First-principles data

Crystal & Symmetry & Case & Functional & Remark & Result \\
\hline
AlBNAs & R3m, No. 160 & biaxially strained by -3% in the (11-20) plane & MS2 & - & energy relative to the unstrained structure 28.77 meV atom⁻¹; mean in-plane stress σ∥ (positive = tensile) -12.83 GPa \\
indium aluminum phosphide In2AlP3 & P-3m1, No. 164 & biaxially strained by -3% in the (0001) plane & CHGNet 0.3.0 (machine-learned potential) & - & energy relative to the unstrained structure 9.672 meV atom⁻¹; mean in-plane stress σ∥ (positive = tensile) -2.570 GPa \\
2H-BaNiO3 & P63/mmc & +1.5% biaxial strain in the (10-10) plane, other dimensions held & r2SCAN meta-GGA & - & energy relative to the unstrained structure 4.596 meV atom⁻¹; mean in-plane stress σ∥ (positive = tensile) 3.600 GPa \\
AlGa2NP2 & P3m1, No. 156 & biaxially strained by +2% in the (0001) plane & PBEsol+D3 & - & energy relative to the unstrained structure 8.341 meV atom⁻¹; mean in-plane stress σ∥ (positive = tensile) 3.717 GPa \\
lead tin oxide Pb3SnO6 & R-3, No. 148 & -1% [11-20] uniaxial strain & DFT-LDA & - & energy relative to the unstrained structure 0.617 meV atom⁻¹; σ (uniaxial, tension positive) -1.408 GPa \\
indium gallium sulfide InGaS2 & P21/m, No. 11 & biaxially strained by +0.8% in the (010) plane & DFT (PBEsol) & - & energy relative to the unstrained structure 0.446 meV atom⁻¹; mean in-plane stress σ∥ (positive = tensile) 0.325 GPa \\
lead tin sulfide PbSnS2 & R-3m, No. 166 & (0001) plane strained biaxially by +1.5%, remaining dimensions unchanged & DFT (PBEsol) & - & energy relative to the unstrained structure 4.324 meV atom⁻¹; mean in-plane stress σ∥ (positive = tensile) 1.887 GPa \\
A15 AuV3 & - & biaxially strained by +1.2% in the (001) plane & r2SCAN meta-GGA & - & energy relative to the unstrained structure 5.284 meV atom⁻¹; mean in-plane stress σ∥ (positive = tensile) 4.884 GPa \\
SnGeO4 & Cmmm, No. 65 & biaxially strained by -1.5% in the (001) plane & DFT (PBEsol) & - & energy relative to the unstrained structure 5.423 meV atom⁻¹; mean in-plane stress σ∥ (positive = tensile) -5.268 GPa \\
CsAcSeTe & R3m & -0.8% uniaxial strain along [0001] & PET-OMat-S (machine-learned potential) & - & energy relative to the unstrained structure 0.248 meV atom⁻¹; σ (uniaxial, tension positive) -0.241 GPa \\
α-quartz SiO2 & P3221 & +6.75% shear strain between [1-100] and [0001] & r²SCAN+D3(BJ) & - & energy relative to the unstrained structure 11.31 meV atom⁻¹; shear stress 4.410 GPa \\
CsCl-type FeSi & - & (110) plane strained biaxially by +2%, remaining dimensions unchanged & TPSS & - & energy relative to the unstrained structure 14.51 meV atom⁻¹; mean in-plane stress σ∥ (positive = tensile) 10.68 GPa \\
CaIrO3-type MgGeO3 & - & biaxially strained by +1% in the (100) plane & rigid-ion Morse (force field) & - & energy relative to the unstrained structure 2.333 meV atom⁻¹; mean in-plane stress σ∥ (positive = tensile) 3.906 GPa \\
ZrRb2ClI3Br2 & Cm, No. 8 & +1% [001] uniaxial strain & DFT-LDA & - & energy relative to the unstrained structure 0.221 meV atom⁻¹; σ (uniaxial, tension positive) 0.230 GPa \\
Bi2SnSe2Te2 & R3m, No. 160 & biaxially strained by -0.8% in the (0001) plane & optB86b-vdW & - & energy relative to the unstrained structure 0.879 meV atom⁻¹; mean in-plane stress σ∥ (positive = tensile) -0.541 GPa \\
intermetallic YZrIr2Al & I-4m2, No. 119 & -2.4% [001] uniaxial strain & HSEsol+SOC & doubtful & energy relative to the unstrained structure 5.189 meV atom⁻¹ \\
Ge3Se4O2 & P1, No. 1 & (010) plane strained biaxially by +2.4%, remaining dimensions unchanged & PET-OMAD-S (machine-learned potential) & - & energy relative to the unstrained structure 6.109 meV atom⁻¹; mean in-plane stress σ∥ (positive = tensile) 1.708 GPa \\
intermetallic MgHfPtZn & F-43m, No. 216 & (001) plane strained biaxially by +1.5%, remaining dimensions unchanged & MACE-MPA-0 (machine-learned potential) & - & energy relative to the unstrained structure 6.229 meV atom⁻¹; mean in-plane stress σ∥ (positive = tensile) 3.711 GPa \\
Si & Ia-3, No. 206 & +2.4% uniaxial deformation along [111], cell otherwise fixed & DFT-LDA & - & energy relative to the unstrained structure 5.502 meV atom⁻¹; σ (uniaxial, tension positive) 4.024 GPa \\
Hf2S3Se & Pm, No. 6 & biaxially strained by -2.25% in the (100) plane & r²SCAN+D3(BJ)-ATM & - & energy relative to the unstrained structure 12.94 meV atom⁻¹; mean in-plane stress σ∥ (positive = tensile) -4.092 GPa \\
RbLi2SbBr6 & R-3 & +1.6% biaxial strain in the (0001) plane, other dimensions held & r2SCAN meta-GGA & - & energy relative to the unstrained structure 2.006 meV atom⁻¹; mean in-plane stress σ∥ (positive = tensile) 0.557 GPa \\
TeSe3O8 & Ama2, No. 40 & -3% [010] uniaxial strain & SCAN+rVV10 & - & energy relative to the unstrained structure 1.793 meV atom⁻¹; σ (uniaxial, tension positive) -1.115 GPa \\
VCoSi & F-43m & +0.8% biaxial strain in the (001) plane & DFT-LDA & - & energy relative to the unstrained structure 1.930 meV atom⁻¹; mean in-plane stress σ∥ (positive = tensile) 3.109 GPa \\
strontium lead sulfide SrPb3S4 & R-3m, No. 166 & +1% uniaxial deformation along [1-100], cell otherwise fixed & DFT (PBEsol) & - & energy relative to the unstrained structure 0.786 meV atom⁻¹; σ (uniaxial, tension positive) 0.959 GPa \\
hexagonal-diamond Ge & P63/mmc & +4.5% shear strain between [0001] and [11-20] & GFN1-xTB (tight binding) & - & energy relative to the unstrained structure 4.238 meV atom⁻¹; shear stress 1.241 GPa \\
c-Zr3N4 & I-43d, No. 220 & biaxially strained by -2% in the (001) plane & Hartree-Fock & - & energy relative to the unstrained structure 8.994 meV atom⁻¹; mean in-plane stress σ∥ (positive = tensile) -7.186 GPa \\
cesium thallium vanadium selenide Cs2TlVSe4 & I-42m, No. 121 & -2.25% uniaxial deformation along [110], cell otherwise fixed & MACE-MPA-0+D3(BJ) (machine-learned potential) & - & energy relative to the unstrained structure 1.284 meV atom⁻¹; σ (uniaxial, tension positive) -0.554 GPa \\
Ga3AlAs2Sb2 & R3m & +1% uniaxial strain along [1-100] & DFT-LDA & - & energy relative to the unstrained structure 0.578 meV atom⁻¹; σ (uniaxial, tension positive) 0.787 GPa \\
sodium silver bromide NaAg4Br5 & I4/mmm, No. 139 & biaxially strained by +0.8% in the (001) plane & MACE-MPA-0 (machine-learned potential) & - & energy relative to the unstrained structure 0.436 meV atom⁻¹; mean in-plane stress σ∥ (positive = tensile) 0.331 GPa \\
silver zirconium chloride Ag2ZrCl6 & R-3, No. 148 & biaxially strained by -1% in the (0001) plane & PET-MAD-S 1.6+D3(BJ) (machine-learned potential) & - & energy relative to the unstrained structure 0.546 meV atom⁻¹; mean in-plane stress σ∥ (positive = tensile) -0.381 GPa \\
Ga5PAsSb3 & R3m, No. 160 & biaxially strained by -0.8% in the (10-10) plane & r2SCAN meta-GGA & - & energy relative to the unstrained structure 1.210 meV atom⁻¹; mean in-plane stress σ∥ (positive = tensile) -0.986 GPa \\
MoSi2-type Ti2Pd & I4/mmm & -4.5% biaxial strain in the (100) plane & PET-OMat-S (machine-learned potential) & - & energy relative to the unstrained structure 31.62 meV atom⁻¹; mean in-plane stress σ∥ (positive = tensile) -6.559 GPa \\